DFT results

Within PBEsol ΔSCF on r2SCAN+rVV10 geometries, a Mg atom (bonded to 3 O of the surface) of the adsorbed product of the step O-H* + O-Mg(C5H5)* → (O)2Mg* + CpH (earlier: MgCp2 binds at O-H and loses Cp as CpH) on (0001)-oriented α-Al2O3 with its surface hydroxylated to 15.3 bridging OH per nm² (coverage = 0.73/nm2) (remark: its lab check passed, but had no case like this; its calibration, in a metal, may not carry over; the product may have lower forms) is found to have a Mg 2p3/2 binding energy (referenced to the vacuum level of the adsorbate-free surface, calibrated to one measured line) of 53.84 eV.

the gas-phase reaction Mn(C5Me5)2 → Mn(C5Me5) + C5Me5 was studied in a collision-limit estimate on ωB97M-V//PBE0-D3(BJ) (remark: not checked against measurements; the functionals disagree widely), where its upper-limit estimate of log10(k∞ / s⁻¹) at T = 200 °C equals -14.5, its upper-limit estimate of log10(k∞ / s⁻¹) at T = 300 °C equals -8.3 and its upper-limit estimate of log10(k∞ / s⁻¹) at T = 400 °C equals -3.9.

Within rev-vdW-DF2, the band of the Ga-O stretch of OH bonded to Ga (the higher in wavenumber of 2 such; one mode per cell) at the reacting site before the step O-H* + MoO2Cl2 → O-MoO2Cl* + HCl on a-InGaZnO4 terminated by OH at an areal density of 6.9 nm⁻² (1.2 nm² surface cell) (remark: such values missed their lab check in r2SCAN+rVV10; one small patch, and a learned potential made the glass) is found to have a harmonic vibrational wavenumber ν̃ of 641 cm⁻¹.

missing O atom with N added, near the boundary of amorphous HfO2 on amorphous InGaZn4O7 (1.0 Å deep in a-HfO2, measured from interface 1) was studied in HSE06 hybrid DFT (remark: one site in one model; includes a wider rearrangement of the stack; this method missed its lab check), where its Fermi level above the amorphous InGaZn4O7 VBM at which charge states +5 and +2 have equal formation energy equals 1.71 eV.

Within optB86b-vdW on r2SCAN geometries, Ag diffusion by exchange with a vacancy in RuTi (space group Pm-3m) (Ru-site substitutional–vacancy pair, vacancy also on the Ru site) (remark: the same calculation in r2SCAN missed its lab check; an upper bound) is found to have an activation energy for diffusion with a frozen-in vacancy concentration of 3.72 eV.

Within PBEsol ΔSCF on r2SCAN geometries, C on O's site next to Ta on Hf's site in monoclinic HfO2 (space group P21/c) (charge -1, on the O site with 4 Hf at 2.14 to 2.25 Å, atom: Hf with 6 O at 2.06 to 2.28 Å and 1 C at 2.17 Å, 2.2 Å from the defect) (remark: such values missed their lab check, which had only other elements; the frozen core may make Hf's shifts 10 to 20% too large) is found to have a Hf 4f core-level binding energy shift from the defect-free crystal of -0.88 eV.

copper (100) surface, bare before adsorption, with 3.9 × 10¹⁴ F atoms/cm² adsorbed (1.01 nm² supercell) was studied in r2SCAN+rVV10 (remark: from a provisional projection), where its pre-modification mean ICOHP of the Cu-Cu back bonds that survive, at surface Cu that becomes bonded to 1 added F equals -0.91 eV and its mean ICOHP per intact Cu–Cu back bond in the modified surface, surface Cu carrying 1 added F equals -0.78 eV.

Within RPBE on rescaled r2SCAN geometries, B at a vacancy trap on the Co sublattice of CoSi2 (space group Fm-3m) (remark: not checked against measurements; the lowest interstitial has a host atom off its site, which may take a high barrier to reach; in the undisturbed crystal it would dissolve less, bind to vacancies much more strongly and perhaps move faster) is found to have a log10 of the vacancy-to-host-atom ratio at which half of the boron is trapped at 100 °C of -18.5, a log10 of the vacancy-to-host-atom ratio at which half of the boron is trapped at 400 °C of -10.1 and a log10 of the vacancy-to-host-atom ratio at which half of the boron is trapped at 800 °C of -6.2.

the first transition state in the aqueous cleavage of the Si-O bond of Si(OSiH3)(OH)2-OH (a cluster model of SiO2) by H3PO4 with H3O⁺ (3 further explicit waters, etchant at 1 mol/L, its parts already together, associative path; at this point: Si-O forms and 2 H transfers) was studied in B3LYP-D4/C-PCM, where its length of the Si–O bond to the leaving group equals 1.676 Å, its abs(ν_imag) equals 104 cm⁻¹, its length of the partially formed Si-O bond equals 2.157 Å and its angle between the forming bond and the leaving-group bond equals 83 °.

Within RPBE//r2SCAN+rVV10, the reaction Cu(CH3COO)* + Cl* → Cu vacancy + CuCl(CH3COO)(g) at a top Cu atom (originally bonded to 4 Cl) on CuCl2(001) (1.67 nm² supercell) (remark: not checked against measurements; a lower magnetic state may exist; its electronic state is in doubt) is found to have a desorption energy (E_des) of the etch product of 0.34 eV.

Within r2SCAN meta-GGA, the H–La complex (H_i–La_Hf) in HfZrO4 (space group Pc) (polar o-phase, (001) planes stacked Hf/Zr/Hf/Zr, q = -2) (remark: such values missed their lab check) is found to have an O 1s EB(defective) − EB(pristine) in the initial-state picture for an atom 2.0 Å from the defect centre of -0.32 eV, an O 1s EB(defective) − EB(pristine) in the initial-state picture for an atom 2.1 Å from the defect centre of -0.47 eV, an initial-state O 1s core-level binding-energy shift relative to the perfect crystal (single atom 2.4 Å from the defect center, lower value of the 2 inequivalent sites at that distance) of -0.44 eV, an initial-state O 1s core-level binding energy shift relative to the pristine crystal for an atom 2.4 Å from the defect center (higher value of 2 inequivalent site types at that distance) of 0.01 eV, an O 1s EB(defective) − EB(pristine) in the initial-state picture for an atom 2.9 Å from the defect centre of -0.43 eV and an initial-state O 1s core-level binding-energy shift relative to the perfect crystal (single atom 3.1 Å from the defect center, lower value of the 2 inequivalent sites at that distance) of -0.28 eV.

Within RPBE, the S-doped Σ9 (114)[1-10] symmetric tilt grain boundary in fcc Rh (solute coverage 0.82 atoms/nm²) (remark: the same calculation in r2SCAN missed its lab check) is found to have a segregation energy at the most stable site, relative to the most stable site in bulk Rh (negative = bound) of -0.87 eV.

Within r2SCAN meta-GGA, Mg at the (20-21)[1-210] symmetric tilt grain boundary of hcp Ru (lowest-energy site, one solute atom per 0.72 nm²) is found to have a shortest Mg–Ru interatomic distance involving the solute of 2.72 Å, a q_Bader of the Mg solute of 1.59 e and a V_Voronoi of the Mg solute of 15.4 Å^3.

[Ni(C3H4N2)3(H2O)3]2+ in water (octahedral, triplet, ligand bound by 3 ring N, protonated at ring N ×3; ligand, in any protonation state: imidazole) was studied in B3LYP-D4/C-PCM with 12 explicit outer waters, where its mean Ni–N_ring bond distance equals 2.078 Å, its mean Ni–O(H2O) bond length equals 2.148 Å, its H-bond count with outer waters (solute as donor) equals 6 and its number of hydrogen bonds donated to the solute by outer-shell water molecules equals 1.

Within r2SCAN meta-GGA, Mn dissolved in Nb2N (space group P-31m) (chemical potentials bounded by the elemental phases or spontaneous vacancy formation, competing compounds not considered) (remark: this method missed its lab check) is found to have an equilibrium activation energy for diffusion by the Nb vacancy mechanism, relative to its most stable site (Nb-rich limit) of 5.77 eV and a N-rich equilibrium activation enthalpy of diffusion via V_Nb, with its most stable site as the zero of energy of 4.19 eV.

Within ωB97X-D3(BJ), the insertion VCl4(g) + SiF2(g) → V(SiClF2)Cl3(g) is found to have a ΔS_rxn at 298 K and 1 bar of -148.6 J/(mol K) and a zero-point vibrational energy contribution to the heat of reaction of 6.5 kJ mol⁻¹.